Computed values

DFT-r2SCAN predicts that tetragonal Br2Li4O (space group I4/mmm, #139) has a lattice constant a of 3.914 Å, a lattice constant c of 13.73 Å, a density of 3.215 g/cm³ and a mean distance to the nearest neighbour of 2.160 Å. GAM predicts that KCdP (space group P63/mmc) has a computed band gap of 0.46 eV. In experiments on unstrained CuO2Sr (phase not stated), the optical gap is 1.8 eV (charge-transfer gap). DFT-PBEsol predicts that infinite-layer CuO2Sr (space group P4/mmm, #123) (+2.25% shear strain between [110] and [001]) has a computed band gap of 0.00 eV. DFT-r2SCAN gives rhombohedral BeMg3S3Se (space group R3m, #160) (remark: doubtful) an electron effective mass of 0.42 m_e. DFT-r2SCAN gives rhombohedral GeHf2Pt2Sn (space group R3m, #160) a lowest optical phonon at the zone centre (negative if imaginary) of 75.72 cm⁻¹, a mean electronic relative permittivity of 15.23 and a long-wavelength refractive index (mean over directions) of 3.903. DFT-HSE06 predicts that hexagonal zirconium monotelluride (ZrTe) (space group P-6m2, #187) (+2.4% biaxial strain in the (10-10) plane, other dimensions held) has an energy relative to the unstrained cell of 21.13 meV/atom and a mean in-plane stress, positive in tension of 5.644 GPa. r²SCAN+rVV10 predicts that tetragonal Hf-Ru-Pt compound Hf3Ru2Pt (space group P4/mmm, #123) has a formation energy of -0.88 eV/atom. DFT-PBEsol predicts that tetragonal CaHg2Zn2Se5 (calcium mercury zinc selenide) (space group I-4m2, #119) has a volume of 27.1 Å³/atom.